Simulation summary

When Ga4 Mg1 Mn1 Se8 (P4̄, tetragonal) is calculated with r2SCAN+rVV10, the CBM effective mass is 0.43 mₑ. We ran r2SCAN+rVV10 on Al1 Bi1 S4 Sr1 (P2₁/m, monoclinic) and found that its CBM effective mass is 0.83 mₑ. We ran r2SCAN+U on Co1 F8 Na5 (Cmmm, orthorhombic) and found that its CBM effective mass is 47.00 mₑ. We ran r2SCAN meta-GGA on CaYPS (R3m) and found that its CBM effective mass is 0.33 mₑ. We ran r2SCAN+rVV10 on C₁₆H₁₄ (P2₁, monoclinic) and found that its CBM effective mass is 2.80 mₑ. We ran r2SCAN+U on Cr4 F12 W1 (I4/mmm, tetragonal) and found that its CBM effective mass is 1.40 mₑ. When Bi1 Ni2 Sb1 Sc2 (Pm, monoclinic) is calculated with r2SCAN meta-GGA, the CBM effective mass is 0.75 mₑ. When InAl4Te7 (Pmn21) is calculated with r2SCAN+rVV10, the CBM effective mass is 2.50 mₑ. When Ce1 Na2 Nd1 Se4 (P2/m, monoclinic) is calculated with r2SCAN+rVV10, the CBM effective mass is 0.82 mₑ. When Be1 Ge1 Li2 O4 (I4̄, tetragonal) is calculated with r2SCAN meta-GGA, the CBM effective mass is 0.54 mₑ. When Am1 Fr5 O6 (C2/m, monoclinic) is calculated with r2SCAN meta-GGA, the CBM effective mass is 8.20 mₑ. We ran r2SCAN+rVV10 on Au1 Cl5 K6 (C2/m, monoclinic) and found that its CBM effective mass is 1.50 mₑ. We ran r2SCAN+rVV10 on C₈H₁₀BaN₄O₈ (P1̄, triclinic) and found that its CBM effective mass is 2.40 mₑ. When Cd1 Na2 S4 Si1 (I4̄, tetragonal) is calculated with r2SCAN meta-GGA, the CBM effective mass is 0.34 mₑ. We ran r2SCAN meta-GGA on BaSO3 (Pm) and found that its CBM effective mass is 2.70 mₑ. We ran r2SCAN meta-GGA on SrPdF6 (R-3) and found that its CBM effective mass is 4.00 mₑ. We ran r2SCAN+rVV10 on Cl6 Li2 Sc1 Tl1 (R3̄, rhombohedral) and found that its CBM effective mass is 2.70 mₑ. We ran r2SCAN meta-GGA on Cu2 Ho2 O2 S1 Se1 (P4mm, tetragonal) and found that its CBM effective mass is 0.34 mₑ. When Cd1 O1 (I4/m, tetragonal) is calculated with r2SCAN meta-GGA, the CBM effective mass is 0.19 mₑ. As measured, Cd1 O1 (Fm-3m) has an electron mass of 0.3 m_e. We ran r2SCAN+rVV10 on (ClO2)NbF6 (Pmmn) and found that its CBM effective mass is 8.80 mₑ. When Ba2HoO3Cl (P4/nmm) is calculated with r2SCAN meta-GGA, the CBM effective mass is 0.75 mₑ. When Ag1 Ga1 Te3 Zn1 (Cm, monoclinic) is calculated with r2SCAN+rVV10, the CBM effective mass is 0.11 mₑ. We ran r2SCAN+rVV10 on Br2 Hf1 I4 Rb2 (I4/mmm, tetragonal) and found that its CBM effective mass is 1.10 mₑ. We ran r2SCAN+U on Ga1 O5 Sr1 W1 (C2/c, monoclinic) and found that its CBM effective mass is 2.50 mₑ.